DFT results

Formula & System & Theory & Remark & H-H bond length in the molecule [Å] & Largest displacement of an atom of the sheet [Å] & Net spin moment [μB] \\
\hline
one H2 molecule on free-standing monolayer h-BN with a single N vacancy & the relaxed defect's two sides differ, and one is called the upper, in its physisorption well on the upper side & r2SCAN+rVV10 & the molecule can also react with the sheet & 0.745 & 0.01 & 1 \\